Simulation summary

Within MACE-MPA-0 (machine-learned potential), chalcopyrite cadmium germanium arsenide [I-42d] (+1.5% biaxial strain in the (001) plane, other dimensions held) is found to have a lowest optical phonon at the zone centre (negative if imaginary) of 41.75 cm⁻¹.
In2Sc3N5 [R-3m] was studied in PET-OMAD-S (machine-learned potential), where its lowest optical phonon at the zone centre (negative if imaginary) equals 92.38 cm⁻¹.
Within r2SCAN, Ge3C [P3m1] is found to have a lowest optical phonon at the zone centre (negative if imaginary) of 74.21 cm⁻¹.
Within MACE-MPA-0 (machine-learned potential), Si3C [P-4m2] (remark: doubtful: it relaxed to a cell whose proportions differ from the given one's by over 8%) is found to have a lowest optical phonon at the zone centre (negative if imaginary) of 187.4 cm⁻¹.